{"formula": "GaAs:Be ([Be] = 10^18.83 cm⁻³, growth temperature 1000 °C, anion share 0.25)", "xc": "VASP (PBEsol with hybrid band edges)", "base-10 logarithm of the hole concentration per cm³": 18.83, "log10 of the compensating charge density in cm⁻³": 14.93, "log10 of the solubility limit in cm⁻³": 20.01, "supersaturation in energy terms [eV]": -0.603}
{"formula": "ZnTe, doped with 10^20.6 cm⁻³ Li, grown at 1000 °C with anion share 1", "xc": "HSE (33% exact exchange) defect energies in mass action", "base-10 logarithm of the hole concentration per cm³": 19.75}
{"formula": "WS2:Ta ([Ta] = 10^20.6 cm⁻³, growth temperature 525 °C, anion share 0.6)", "xc": "VASP (PBEsol with hybrid band edges)", "base-10 logarithm of the hole concentration per cm³": 20.60, "acceptor ionization energy [eV]": 0.203, "supersaturation in energy terms [eV]": 0.315}
{"formula": "WSe2:Nb ([Nb] = 10^16 cm⁻³, growth temperature 1025 °C, anion share 1)", "xc": "VASP (PBEsol with hybrid band edges)", "base-10 logarithm of the hole concentration per cm³": 15.92, "acceptor ionization energy [eV]": 0.139, "log10 of the solubility limit in cm⁻³": 20.42, "supersaturation in energy terms [eV]": -1.64}
{"formula": "CuI:Na ([Na] = 10^16 cm⁻³, growth temperature 200 °C, anion share 0.69)", "xc": "VASP (PBEsol with hybrid band edges)", "base-10 logarithm of the hole concentration per cm³": 18.53, "acceptor ionization energy [eV]": 0.150, "log10 of the compensating charge density in cm⁻³": 16.51, "supersaturation in energy terms [eV]": 0.0299}
{"formula": "solid solution of 25 mol% WS2 in MoS2, Ta-doped at a level of 10^18.5 cm⁻³, grown under hydrogen (10^−4 bar, 1100 °C, anion share 0.6) and thermally annealed at 675 °C", "xc": "Our DFT code (r2SCAN)", "remark": "hydrogen from H2 or its compound with the anion, whichever gives it the lower chemical potential", "base-10 logarithm of the hole concentration per cm³": 18.00, "log10 of the solubility limit in cm⁻³": 20.86, "supersaturation in energy terms [eV]": -1.25}
{"formula": "B-doped 4H-SiC (10^15.4 cm⁻³) grown at 1200 °C with an anion share of 1", "xc": "Our DFT code (r2SCAN)", "base-10 logarithm of the hole concentration per cm³": 15.37, "log10 of the solubility limit in cm⁻³": 17.97, "supersaturation in energy terms [eV]": -1.02}
{"formula": "GaP-based alloy (GaAs fraction: 10%, dopant: Be, doping level: 10^19.1/cm³, growth temp.: 1000 °C, anion share: 0.45)", "xc": "Our DFT code (r2SCAN)", "base-10 logarithm of the hole concentration per cm³": 19.10, "supersaturation in energy terms [eV]": -0.655}
{"formula": "AlAs-based alloy (GaAs fraction: 45%, dopant: Be, doping level: 10^19.55/cm³, growth temp.: 900 °C, anion share: 0.7)", "xc": "VASP (PBEsol with hybrid band edges)", "base-10 logarithm of the hole concentration per cm³": 19.44, "supersaturation in energy terms [eV]": -0.132}
{"formula": "Si, doped with 10^19.5 cm⁻³ Ga, grown at 700 °C", "xc": "Our DFT code (r2SCAN)", "base-10 logarithm of the hole concentration per cm³": 19.50, "acceptor ionization energy [eV]": 0.0398, "supersaturation in energy terms [eV]": -0.0650}
{"formula": "SnO doped to 10^17.9 cm⁻³ with sodium, grown at 295 °C in 10^−2.5 bar of hydrogen with the anion chemical potential a fraction 1 of the way from the anion-poor to the anion-rich limit, and subsequently annealed at 275 °C", "xc": "Our DFT code (r2SCAN)", "remark": "hydrogen from H2 or its compound with the anion, whichever gives it the lower chemical potential", "base-10 logarithm of the hole concentration per cm³": 19.35, "acceptor ionization energy [eV]": 0.0606, "log10 of the solubility limit in cm⁻³": 19.11, "supersaturation in energy terms [eV]": -0.156}
{"formula": "GaP doped to 10^17.7 cm⁻³ with beryllium, grown at 900 °C in 10^−2 bar of hydrogen with the anion chemical potential a fraction 0.45 of the way from the anion-poor to the anion-rich limit, and subsequently annealed at 500 °C", "xc": "VASP (PBEsol with hybrid band edges)", "base-10 logarithm of the hole concentration per cm³": 17.64, "acceptor ionization energy [eV]": 0.0392, "supersaturation in energy terms [eV]": -0.794}